Relaxed structures from a DFT study of Bi on Al's site in LaAlO3 (R-3c)

They can include metastable forms and reference structures, such as a clean host or a free molecule. Learned potentials proposed many of the starting structures, and made any amorphous part.

A periodic cell (Al31BiLa32O96, charge +2), relaxed in HSE06:
160
Lattice="0 0 -13.0697 0 -12.3752 4.3566 -10.7172 6.1876 4.3566" pbc="T T T"
Al -2.675 -1.546 -10.893
O -0.19 -4.656 -9.772
O -3.911 -2.478 -9.772
O -1.211 -2.154 -9.85
O -2.831 -0.003 -9.793
La -8.058 4.631 -9.78
Al -2.68 1.547 -8.712
O -1.419 -8.703 -7.654
O -2.355 -6.261 -7.68
O -4.248 -4.113 -7.676
O -1.442 -3.548 -7.681
La -2.707 -1.396 -7.658
O -4.09 -8.341 -7.595
O -5.181 -1.57 -7.595
O -6.776 0.618 -7.639
O -1.41 0.656 -7.627
O -9.457 0.931 -7.602
O -4.088 0.894 -7.626
O -7.841 3.096 -7.626
La -5.364 3.081 -7.61
O -9.479 5.242 -7.623
Bi -2.68 -4.641 -6.534
Al -5.361 0.008 -6.53
Al -8.039 4.64 -6.534
O -0.179 -7.712 -5.474
O -6.588 -5.271 -5.476
O -1.27 -0.941 -5.473
La -8.018 1.544 -5.462
O -5.539 1.569 -5.47
O -9.258 3.69 -5.453
O -1.272 -10.176 -5.442
O -3.95 -9.938 -5.441
La -2.653 -7.887 -5.41
O -5.566 -7.765 -5.413
O -3.918 -5.734 -5.387
O -9.28 -5.558 -5.428
O -1.112 -5.169 -5.392
O -8.176 -3.092 -5.443
La -5.504 -3.042 -5.41
O -3.005 -3.022 -5.389
O -6.631 -0.892 -5.439
O -9.304 -0.641 -5.438
O -3.941 -0.579 -5.414
Al -8.039 -1.547 -4.356
Al -10.673 3.125 -4.394
Al -5.358 3.094 -4.356
Al -5.404 -6.219 -4.318
Al -2.685 -1.493 -4.318
O -2.528 -9.279 -3.275
O -6.819 -6.784 -3.259
O -1.449 -6.804 -3.297
O -5.17 -4.626 -3.296
O -6.774 -2.454 -3.274
O -1.423 -2.493 -3.294
O -9.446 -2.202 -3.273
La -10.573 -0.053 -3.302
O -7.901 -0.002 -3.269
La -5.368 0.01 -3.253
O -2.468 0.015 -3.258
O -4.118 2.148 -3.268
O -6.797 2.464 -3.284
O -10.511 4.67 -3.299
O -4.149 -7.128 -3.219
O -10.538 -4.663 -3.242
La -8.059 -4.639 -3.25
O -4.101 -2.126 -3.221
O -9.489 2.176 -3.236
La -2.68 -4.641 -3.139
Al -2.685 -7.736 -2.176
Al -10.716 -3.103 -2.181
Al -5.358 -3.089 -2.176
Al -8.03 1.544 -2.174
Al -2.68 1.547 -2.178
La -2.679 -10.807 -1.067
O -0.172 -10.841 -1.072
O -3.913 -8.658 -1.06
O -1.242 -8.362 -1.112
O -6.598 -8.337 -1.089
La -10.713 -6.176 -1.102
O -8.236 -6.19 -1.085
La -5.366 -6.191 -1.079
O -2.836 -6.182 -1.091
O -6.62 -4.025 -1.11
O -1.266 -4.007 -1.09
O -9.302 -3.712 -1.073
O -3.935 -3.735 -1.092
La -8.021 -1.559 -1.067
O -5.541 -1.564 -1.061
La -2.679 -1.54 -1.08
O -0.175 -1.536 -1.111
O -9.247 0.608 -1.056
O -3.92 0.6 -1.087
O -6.588 0.918 -1.115
O -8.174 3.094 -1.083
La -5.371 3.077 -1.105
La -10.6 3.193 -1.053
Al -0.001 -9.28 0
Al -8.037 -4.642 0
Al -2.68 -4.641 0.001
Al -10.668 -0.023 0.039
Al -5.359 -0.002 0.001
Al -0.002 -0.001 0
Al -8.039 4.64 0.001
O -1.44 -9.882 1.088
La -8.02 -7.725 1.068
O -5.185 -7.746 1.112
La -2.681 -7.742 1.081
O -6.777 -5.58 1.064
O -1.425 -5.547 1.093
O -4.093 -5.275 1.091
O -9.45 -5.247 1.114
La -10.71 -3.113 1.107
O -7.841 -3.095 1.089
La -5.365 -3.09 1.081
O -2.524 -3.1 1.092
O -9.473 -0.965 1.1
O -4.118 -0.92 1.113
O -6.801 -0.603 1.086
O -1.447 -0.624 1.062
O -10.511 1.519 1.136
La -8.026 1.549 1.104
La -2.681 1.525 1.068
O -5.187 1.559 1.073
O -6.771 3.748 1.089
O -9.457 3.998 1.081
Al -10.712 -6.182 2.175
Al -5.363 -6.184 2.177
Al -0.002 -6.193 2.177
Al -8.039 -1.547 2.179
Al -10.714 3.09 2.181
Al -5.365 3.087 2.183
La -2.68 -4.641 3.14
O -1.259 -7.156 3.222
O -5.566 -4.614 3.222
O -6.627 2.152 3.243
O -1.242 -11.43 3.27
O -2.892 -9.297 3.259
O -6.62 -7.092 3.277
O -9.306 -6.843 3.269
O -3.937 -6.79 3.296
La -8.051 -4.643 3.254
O -9.276 -2.491 3.272
O -6.605 -2.129 3.258
La -10.712 -0.005 3.277
O -8.237 0 3.269
La -5.367 0.018 3.251
O -9.3 2.486 3.294
Al -2.675 -7.789 4.319
Al -5.409 -3.071 4.319
Al -8.04 1.547 4.358
La -5.477 -6.287 5.411
O -7.903 -6.189 5.441
O -6.83 -3.703 5.413
O -10.536 -1.531 5.419
La -8.057 -1.535 5.424
La -10.711 3.096 5.437
La -10.706 -6.172 5.463
O -9.489 -4.013 5.473
Al -8.047 -4.639 6.532
La -10.709 -3.104 7.611

A periodic cell (Al31BiLa32O96), relaxed in HSE06:
160
Lattice="0 0 -13.0697 0 -12.3752 4.3566 -10.7172 6.1876 4.3566" pbc="T T T"
La -2.67 1.542 -11.979
Al -2.67 -1.539 -10.887
O -1.219 -7.146 -9.808
O -0.185 -4.669 -9.768
La -2.652 -4.635 -9.797
O -1.27 -2.202 -9.808
La -5.346 0.028 -9.787
O -2.83 0.003 -9.806
La -0.088 -0.029 -9.808
Al -2.665 -7.731 -8.702
Al -0.011 -3.108 -8.711
Al -2.715 1.534 -8.689
Al -8.04 1.557 -8.702
O -4.103 -4.048 -7.669
O -4.207 0.953 -7.668
O -9.46 5.194 -7.71
O -1.45 -8.692 -7.621
O -4.105 -8.305 -7.603
La -5.35 -6.196 -7.616
O -2.445 -6.197 -7.611
O -1.426 -3.732 -7.61
O -5.176 -1.572 -7.584
La -2.712 -1.587 -7.605
La -8.026 -1.536 -7.616
O -6.823 0.598 -7.602
O -9.478 0.981 -7.611
O -7.815 3.09 -7.623
O -1.673 0.538 -7.487
Al -0.021 -9.251 -6.56
Al -8.046 4.606 -6.56
Al -5.349 -9.271 -6.531
Al -2.679 -4.653 -6.539
Al -8.034 -4.639 -6.503
Al -10.698 0.005 -6.539
Al -5.365 0.002 -6.531
Al -0.108 -0.028 -6.502
O -3.919 -9.896 -5.452
La -2.692 -7.73 -5.459
O -0.209 -7.69 -5.47
O -3.936 -5.595 -5.493
O -2.895 -3.099 -5.451
O -9.254 -0.613 -5.494
La -8.027 1.533 -5.459
O -5.537 1.552 -5.451
O -9.303 3.662 -5.471
O -1.241 -10.205 -5.391
La -8.032 -7.72 -5.44
O -5.536 -7.744 -5.424
O -9.297 -5.542 -5.446
O -6.619 -5.282 -5.447
O -1.267 -5.234 -5.412
La -10.703 -3.1 -5.441
O -8.184 -3.093 -5.446
La -5.366 -3.097 -5.441
La -0.004 -3.113 -5.441
O -1.221 -0.992 -5.388
O -6.592 -0.924 -5.424
O -3.91 -0.601 -5.447
La -2.701 1.543 -5.43
Al -5.348 -6.182 -4.361
Al -0.002 -6.165 -4.355
Al -8.039 -1.541 -4.362
Al -2.679 -1.554 -4.346
Al -5.321 3.069 -4.333
O -5.119 -4.602 -3.355
O -9.523 -2.132 -3.355
La -5.351 -9.272 -3.266
O -2.537 -9.28 -3.255
La -0.111 -9.181 -3.26
O -4.084 -7.096 -3.276
O -1.418 -6.828 -3.265
La -8.034 -4.639 -3.264
La -2.667 -4.649 -3.275
O -1.461 -2.511 -3.253
O -4.119 -2.125 -3.266
La -10.708 0.014 -3.275
O -7.881 0.011 -3.277
La -5.362 0.001 -3.266
La -0.007 0.004 -3.259
O -4.073 2.068 -3.31
O -9.446 2.186 -3.265
O -6.763 2.443 -3.255
La -8.062 4.494 -3.261
O -10.58 4.61 -3.263
O -6.761 -6.798 -3.247
O -10.541 -4.661 -3.248
O -6.8 -2.456 -3.247
O -2.457 -0.02 -3.247
Al -2.683 -7.731 -2.174
Al -5.317 -3.084 -2.203
Al -0.006 -3.081 -2.183
Al -8.031 1.542 -2.174
Al -2.67 1.54 -2.174
O -8.362 -6.266 -1.215
O -6.46 -4.111 -1.216
O -9.277 -3.541 -1.217
O -3.938 -8.642 -1.094
O -1.25 -8.371 -1.097
La -5.281 -6.25 -1.094
O -2.808 -6.187 -1.094
La -0.01 -6.168 -1.084
O -1.214 -4.014 -1.055
O -3.87 -3.702 -1.115
La -2.665 -1.531 -1.102
O -0.193 -1.522 -1.136
La -8.014 -1.449 -1.095
O -3.926 0.614 -1.095
O -9.305 0.66 -1.094
O -6.615 0.909 -1.094
O -8.193 3.102 -1.096
La -5.336 3.076 -1.074
O -0.225 -10.869 -1.012
O -6.609 -8.349 -1.035
O -5.533 -1.55 -1.034
Al -2.654 -4.643 0.002
Al -5.348 0.044 0.024
Bi -8.034 -4.638 0.19
O -6.546 -6.034 0.991
O -9.987 -5.229 0.99
O -7.569 -2.651 0.989
O -5.105 1.627 1.045
O -9.489 4.037 1.043
O -1.401 -9.884 1.13
La -2.62 -7.744 1.108
O -1.405 -5.556 1.104
O -4.053 -5.28 1.094
O -2.521 -3.086 1.091
La -0.009 -3.093 1.081
La -5.212 -3.042 1.096
O -9.469 -0.869 1.095
O -4.085 -0.891 1.102
O -1.42 -0.643 1.08
O -10.554 1.561 1.102
La -8.051 1.602 1.108
O -6.808 3.729 1.131
O -4.98 -7.905 1.224
O -6.732 -0.36 1.225
Al -5.272 -6.267 2.212
Al -8.004 -1.432 2.211
O -9.233 -6.766 3.19
O -5.591 -4.615 3.192
O -9.275 -2.536 3.191
O -1.254 -11.436 3.288
O -2.875 -9.274 3.267
O -6.542 -7.137 3.345
O -3.88 -6.75 3.324
O -3.94 -2.46 3.26
O -6.615 -2.099 3.343
O -8.281 0.013 3.326
O -6.598 2.146 3.267
O -9.269 2.516 3.26
La -8.033 -4.639 3.444
Al -8.025 -7.729 4.346
Al -10.714 -3.101 4.346
Al -5.362 -3.087 4.346
Al -10.713 6.183 4.352
O -7.888 -6.172 5.44
O -9.435 -3.997 5.441
O -6.778 -3.745 5.44
O -10.51 -1.529 5.399

A periodic cell (Al31BiLa32O96, charge +2), relaxed in DD-r2SCAN (22.6% exact exchange):
160
Lattice="0 0 -13.0462 0 -12.3347 4.3487 -10.6821 6.1673 4.3487" pbc="T T T"
O -0.155 -4.638 -9.761
O -3.917 -2.442 -9.759
O -1.229 -2.175 -9.825
O -2.795 -0.001 -9.777
La -8.03 4.615 -9.767
Al -2.671 1.541 -8.697
O -2.398 -6.241 -7.665
O -4.21 -4.056 -7.661
O -1.412 -3.581 -7.667
O -1.4 -8.643 -7.635
O -4.066 -8.343 -7.589
O -5.195 -1.56 -7.587
La -2.691 -1.399 -7.647
O -6.74 0.644 -7.62
O -1.396 0.673 -7.612
O -9.413 0.897 -7.594
O -4.063 0.87 -7.614
O -7.854 3.085 -7.612
La -5.35 3.073 -7.597
O -9.43 5.258 -7.608
Bi -2.671 -4.626 -6.522
Al -5.344 0.008 -6.519
Al -8.012 4.625 -6.522
O -0.148 -7.692 -5.458
O -6.585 -5.277 -5.46
O -1.276 -0.909 -5.456
O -5.489 1.559 -5.455
O -1.28 -10.122 -5.431
O -3.947 -9.925 -5.433
La -2.651 -7.853 -5.398
O -5.512 -7.736 -5.408
O -3.931 -5.671 -5.378
O -9.267 -5.514 -5.422
O -1.133 -5.196 -5.384
O -8.125 -3.082 -5.433
La -5.475 -3.03 -5.398
O -2.944 -3.01 -5.38
O -6.621 -0.871 -5.43
O -9.285 -0.663 -5.43
O -3.943 -0.609 -5.41
La -7.994 1.542 -5.45
O -9.247 3.712 -5.443
Al -10.638 3.115 -4.386
Al -5.386 -6.199 -4.31
Al -8.012 -1.542 -4.348
Al -2.676 -1.488 -4.31
Al -5.341 3.084 -4.348
O -2.548 -9.25 -3.268
O -6.777 -6.796 -3.253
O -1.426 -6.81 -3.286
O -5.188 -4.614 -3.284
O -1.404 -2.453 -3.282
O -6.74 -2.422 -3.266
O -9.404 -2.214 -3.266
La -10.549 -0.055 -3.298
O -7.899 -0.003 -3.263
O -2.5 0.014 -3.252
O -4.087 2.174 -3.262
O -6.757 2.429 -3.274
O -10.512 4.652 -3.288
O -4.113 -7.077 -3.22
O -10.535 -4.644 -3.242
La -8.031 -4.627 -3.246
O -4.075 -2.153 -3.223
La -5.347 0.012 -3.248
O -9.439 2.193 -3.237
La -2.671 -4.626 -3.134
Al -2.676 -7.711 -2.171
Al -10.681 -3.092 -2.177
Al -5.341 -3.079 -2.171
Al -8.004 1.539 -2.17
Al -2.671 1.541 -2.174
La -2.671 -10.773 -1.069
O -0.14 -10.803 -1.075
O -3.92 -8.603 -1.063
O -1.257 -8.362 -1.105
O -6.594 -8.342 -1.088
La -10.675 -6.157 -1.099
O -8.171 -6.169 -1.084
La -5.35 -6.172 -1.076
O -2.797 -6.162 -1.088
O -6.612 -3.982 -1.102
O -1.276 -3.968 -1.087
O -9.285 -3.729 -1.076
O -3.937 -3.748 -1.09
La -7.994 -1.553 -1.069
O -5.489 -1.555 -1.064
La -2.671 -1.533 -1.077
O -0.141 -1.534 -1.104
O -9.236 0.635 -1.058
O -3.926 0.631 -1.085
O -6.586 0.89 -1.108
O -8.125 3.085 -1.083
La -5.35 3.067 -1.101
La -10.569 3.172 -1.049
Al -0.001 -9.25 0
Al -8.011 -4.626 0
Al -2.671 -4.626 0.001
Al -10.633 -0.023 0.039
Al -5.341 -0.001 0.001
Al -0.001 -0.001 0
Al -8.012 4.625 0.001
O -1.416 -9.883 1.086
La -7.995 -7.699 1.07
O -5.201 -7.718 1.105
La -2.672 -7.719 1.078
O -6.741 -5.532 1.067
O -1.406 -5.504 1.091
O -9.407 -5.259 1.106
O -4.066 -5.284 1.088
La -10.673 -3.099 1.102
O -7.853 -3.085 1.088
La -5.35 -3.079 1.078
O -2.545 -3.09 1.09
O -9.423 -0.928 1.099
O -4.086 -0.89 1.107
O -6.759 -0.634 1.084
O -1.423 -0.649 1.064
O -10.512 1.52 1.127
La -7.999 1.54 1.101
La -2.671 1.521 1.07
O -5.202 1.551 1.076
O -6.737 3.757 1.087
O -9.412 3.962 1.08
Al -10.677 -6.162 2.172
Al -5.346 -6.165 2.172
Al -0.001 -6.173 2.172
Al -8.012 -1.542 2.175
Al -2.667 -1.54 2.172
Al -10.679 3.08 2.178
Al -5.348 3.078 2.178
La -2.671 -4.626 3.135
O -1.268 -7.098 3.224
La -8.025 -4.624 3.249
O -5.512 -4.604 3.223
La -5.352 0.015 3.248
O -6.617 2.175 3.244
O -1.256 -11.425 3.263
O -2.843 -9.266 3.253
O -6.613 -7.046 3.27
O -9.287 -6.841 3.263
O -3.938 -6.799 3.284
O -9.265 -2.451 3.266
O -6.602 -2.156 3.251
La -10.674 -0.006 3.272
O -8.171 0.001 3.262
O -9.283 2.447 3.283
Al -2.666 -7.764 4.311
Al -5.391 -3.061 4.311
Al -8.013 1.542 4.35
La -5.456 -6.257 5.4
O -7.899 -6.17 5.433
O -6.788 -3.719 5.408
O -10.535 -1.529 5.414
La -8.03 -1.532 5.419
La -10.674 3.088 5.426
La -10.675 -6.151 5.451
O -9.439 -3.975 5.458
Al -8.02 -4.623 6.52
La -10.678 -3.096 7.598

A periodic cell (Al31BiLa32O96), relaxed in DD-r2SCAN (22.6% exact exchange):
160
Lattice="0 0 -13.0462 0 -12.3347 4.3487 -10.6821 6.1673 4.3487" pbc="T T T"
La -2.667 1.539 -11.958
Al -2.667 -1.538 -10.87
O -0.16 -4.652 -9.757
La -2.649 -4.626 -9.783
O -1.282 -2.216 -9.791
La -5.335 0.026 -9.771
O -2.806 0 -9.791
La -0.085 -0.035 -9.799
Al -2.661 -7.709 -8.687
Al -0.016 -3.1 -8.696
Al -2.711 1.526 -8.675
Al -8.018 1.55 -8.687
O -4.084 -4.013 -7.652
O -4.183 0.927 -7.651
O -9.424 5.208 -7.686
O -1.432 -8.637 -7.609
O -4.08 -8.308 -7.591
La -5.335 -6.18 -7.604
O -2.475 -6.179 -7.597
O -1.415 -3.749 -7.602
O -5.193 -1.566 -7.577
La -2.707 -1.581 -7.597
La -8.005 -1.53 -7.604
O -6.789 0.622 -7.591
O -9.436 0.947 -7.597
O -7.828 3.079 -7.609
O -1.661 0.553 -7.478
Al -5.335 -9.242 -6.52
Al -0.025 -9.226 -6.547
Al -8.012 -4.626 -6.494
Al -2.676 -4.64 -6.528
Al -10.668 0.003 -6.528
Al -5.353 0.001 -6.52
Al -0.115 -0.033 -6.493
Al -8.023 4.592 -6.547
O -0.181 -7.671 -5.456
O -3.941 -5.55 -5.478
O -9.247 -0.638 -5.478
O -9.291 3.679 -5.457
O -1.256 -10.155 -5.384
O -3.925 -9.888 -5.44
La -8.012 -7.699 -5.434
O -5.495 -7.719 -5.42
La -2.686 -7.706 -5.446
O -6.616 -5.288 -5.438
O -1.279 -5.246 -5.408
La -10.674 -3.09 -5.434
O -8.137 -3.085 -5.438
La -5.351 -3.088 -5.434
O -2.858 -3.092 -5.442
La -0.013 -3.103 -5.434
O -1.239 -0.962 -5.377
O -6.593 -0.899 -5.421
O -3.918 -0.627 -5.438
La -8.008 1.527 -5.446
O -5.499 1.545 -5.44
La -2.697 1.534 -5.422
Al -5.337 -6.166 -4.356
Al -8.017 -1.538 -4.356
Al -0.008 -6.146 -4.347
Al -2.676 -1.551 -4.338
Al -5.309 3.057 -4.326
O -2.551 -9.251 -3.251
La -5.342 -9.246 -3.26
La -0.11 -9.163 -3.254
O -4.062 -7.057 -3.274
O -1.408 -6.826 -3.261
La -8.012 -4.626 -3.261
O -5.141 -4.597 -3.338
La -2.664 -4.632 -3.269
O -9.473 -2.153 -3.338
O -4.095 -2.151 -3.26
La -10.681 0.009 -3.269
O -7.882 0.011 -3.274
La -5.346 -0.002 -3.26
La -0.015 0 -3.255
O -4.054 2.082 -3.302
O -9.409 2.194 -3.261
O -6.737 2.417 -3.251
La -8.035 4.487 -3.254
O -6.732 -6.806 -3.248
O -10.541 -4.644 -3.248
O -1.445 -2.477 -3.248
O -6.765 -2.427 -3.248
O -2.486 -0.023 -3.242
O -10.582 4.583 -3.25
Al -2.677 -7.708 -2.172
Al -5.308 -3.076 -2.198
Al -0.011 -3.073 -2.18
Al -8.011 1.536 -2.172
Al -2.667 1.531 -2.172
O -8.296 -6.241 -1.207
O -6.472 -4.064 -1.208
O -9.27 -3.573 -1.208
O -3.939 -8.597 -1.093
O -1.263 -8.364 -1.095
La -5.27 -6.223 -1.101
O -2.782 -6.169 -1.094
La -0.011 -6.148 -1.085
O -1.234 -3.98 -1.059
O -3.884 -3.718 -1.108
La -8.001 -1.452 -1.102
La -2.661 -1.531 -1.097
O -0.166 -1.522 -1.129
O -3.931 0.633 -1.091
O -9.291 0.676 -1.094
O -6.61 0.887 -1.093
O -8.15 3.089 -1.095
La -5.322 3.065 -1.074
O -0.197 -10.828 -1.025
O -6.602 -8.344 -1.036
O -5.497 -1.545 -1.036
Al -0.001 -9.259 -0.012
Al -2.649 -4.631 0.002
Al -5.336 0.042 0.023
Al -0.002 -0.006 -0.007
Bi -8.012 -4.626 0.199
O -6.501 -5.991 0.976
O -9.951 -5.252 0.976
O -7.586 -2.633 0.975
O -5.118 1.617 1.047
O -9.446 4 1.045
O -1.389 -9.881 1.121
La -2.62 -7.721 1.1
O -1.388 -5.518 1.096
O -4.021 -5.288 1.099
O -2.538 -3.078 1.087
La -0.01 -3.087 1.08
La -5.211 -3.034 1.095
O -4.067 -0.875 1.098
O -9.435 -0.837 1.099
O -1.411 -0.664 1.074
O -10.552 1.557 1.096
La -8.028 1.592 1.1
O -6.773 3.738 1.121
O -4.991 -7.882 1.219
O -6.703 -0.381 1.22
Al -5.256 -6.25 2.205
Al -7.984 -1.426 2.205
O -9.226 -6.769 3.188
O -5.549 -4.606 3.188
O -9.261 -2.503 3.188
O -1.267 -11.427 3.277
O -2.84 -9.247 3.259
O -6.549 -7.092 3.324
O -1.236 -7.096 3.255
O -3.89 -6.759 3.321
O -3.943 -2.434 3.254
O -6.609 -2.126 3.323
O -8.227 0.011 3.321
O -6.597 2.164 3.259
O -9.261 2.477 3.255
La -8.012 -4.626 3.432
Al -8.005 -7.706 4.337
Al -5.349 -3.079 4.337
O -7.891 -6.155 5.428
O -9.398 -3.966 5.428
O -6.749 -3.756 5.428
O -10.507 -1.53 5.394
O -9.284 -5.504 7.608

A periodic cell (Al31BiLa32O96, charge +2), relaxed in r2SCAN:
160
Lattice="0 0 -13.1111 0 -12.3986 4.3704 -10.7375 6.1993 4.3704" pbc="T T T"
O -1.226 -2.175 -9.879
O -0.169 -4.664 -9.806
O -3.93 -2.464 -9.805
O -2.819 -0.002 -9.826
La -8.073 4.639 -9.814
Al -2.685 1.549 -8.74
O -1.411 -8.703 -7.679
O -2.381 -6.282 -7.707
O -4.25 -4.098 -7.708
O -1.424 -3.572 -7.709
La -2.709 -1.403 -7.683
O -6.778 0.636 -7.662
O -1.405 0.67 -7.651
O -4.087 0.882 -7.65
O -4.09 -8.376 -7.622
O -5.209 -1.571 -7.621
O -9.464 0.913 -7.627
O -7.878 3.101 -7.65
La -5.376 3.088 -7.634
O -9.486 5.271 -7.648
Bi -2.685 -4.65 -6.555
Al -5.372 0.008 -6.551
Al -8.054 4.649 -6.555
O -1.283 -10.181 -5.459
O -3.965 -9.97 -5.459
O -0.161 -7.729 -5.489
O -6.614 -5.296 -5.488
O -8.177 -3.098 -5.46
O -6.652 -0.881 -5.458
O -1.28 -0.924 -5.488
O -9.33 -0.659 -5.455
La -8.034 1.549 -5.478
O -5.531 1.571 -5.486
O -9.287 3.717 -5.472
La -2.661 -7.896 -5.427
O -5.558 -7.779 -5.432
O -3.946 -5.728 -5.401
O -9.31 -5.551 -5.447
O -1.12 -5.202 -5.402
La -5.509 -3.048 -5.427
O -2.989 -3.018 -5.403
O -3.959 -0.596 -5.431
Al -8.054 -1.55 -4.37
Al -10.69 3.131 -4.41
Al -5.368 3.1 -4.369
Al -5.417 -6.232 -4.329
Al -2.689 -1.493 -4.329
O -2.552 -9.298 -3.284
O -6.821 -6.818 -3.268
O -1.44 -6.836 -3.304
O -10.577 -4.671 -3.253
La -8.073 -4.649 -3.262
O -5.201 -4.636 -3.303
O -1.415 -2.479 -3.304
O -6.777 -2.442 -3.285
O -9.455 -2.219 -3.281
La -10.599 -0.053 -3.312
O -7.931 -0.003 -3.279
La -5.376 0.011 -3.264
O -2.494 0.015 -3.267
O -9.494 2.195 -3.251
O -4.114 2.17 -3.28
O -6.798 2.451 -3.292
O -10.55 4.679 -3.308
O -4.144 -7.124 -3.231
La -2.685 -4.65 -3.152
O -4.098 -2.15 -3.232
Al -2.69 -7.751 -2.182
Al -10.736 -3.109 -2.188
Al -5.369 -3.095 -2.182
Al -8.045 1.547 -2.181
Al -2.685 1.549 -2.185
O -0.154 -10.86 -1.078
La -2.684 -10.827 -1.073
O -3.933 -8.657 -1.065
O -6.622 -8.371 -1.092
O -1.256 -8.395 -1.113
La -10.732 -6.189 -1.105
O -8.23 -6.201 -1.09
La -5.376 -6.203 -1.082
O -2.821 -6.194 -1.095
O -6.643 -4.014 -1.112
O -1.28 -3.995 -1.094
O -3.954 -3.76 -1.094
O -9.329 -3.737 -1.077
La -8.035 -1.562 -1.073
O -5.531 -1.565 -1.066
La -2.684 -1.542 -1.082
O -0.155 -1.539 -1.113
O -9.275 0.627 -1.06
O -3.939 0.621 -1.091
O -6.613 0.905 -1.115
O -8.175 3.101 -1.089
La -5.38 3.083 -1.107
La -10.623 3.194 -1.057
Al -0.001 -9.298 0
Al -8.053 -4.65 0
Al -2.685 -4.65 0.001
Al -10.687 -0.025 0.041
Al -5.369 -0.002 0.001
Al -0.002 -0.001 0
Al -8.054 4.649 0.001
O -1.431 -9.92 1.092
O -5.215 -7.76 1.114
La -2.686 -7.757 1.083
La -8.035 -7.739 1.074
O -6.779 -5.573 1.067
O -1.416 -5.54 1.095
O -9.459 -5.275 1.116
O -4.09 -5.304 1.095
La -10.729 -3.117 1.109
O -7.877 -3.102 1.093
La -5.376 -3.096 1.083
O -2.549 -3.106 1.096
O -9.478 -0.949 1.103
O -4.114 -0.905 1.114
O -6.802 -0.624 1.09
O -1.437 -0.643 1.067
O -10.551 1.522 1.14
La -8.041 1.55 1.106
La -2.686 1.528 1.074
O -5.217 1.56 1.079
O -6.775 3.768 1.09
O -9.464 3.989 1.086
Al -10.732 -6.193 2.182
Al -5.373 -6.196 2.183
Al -0.002 -6.205 2.183
Al -8.054 -1.55 2.186
Al -2.68 -1.549 2.183
Al -10.734 3.096 2.188
Al -5.376 3.093 2.189
O -1.272 -7.15 3.233
O -5.557 -4.623 3.232
La -2.685 -4.65 3.153
O -1.256 -11.47 3.281
O -2.876 -9.315 3.268
O -6.643 -7.089 3.286
O -9.333 -6.869 3.281
O -3.955 -6.821 3.305
La -8.066 -4.65 3.265
O -9.306 -2.477 3.282
O -6.63 -2.152 3.269
La -10.732 -0.005 3.288
O -8.231 0.001 3.278
La -5.379 0.017 3.263
O -6.649 2.174 3.256
O -9.328 2.473 3.305
Al -2.681 -7.807 4.331
Al -5.421 -3.075 4.331
Al -8.055 1.55 4.372
La -5.484 -6.294 5.429
O -6.832 -3.727 5.432
O -10.576 -1.535 5.438
La -8.072 -1.539 5.445
La -10.728 -6.183 5.479
O -7.932 -6.202 5.461
O -9.495 -4.005 5.487
La -10.731 3.103 5.454
Al -8.062 -4.648 6.553
La -10.732 -3.111 7.636
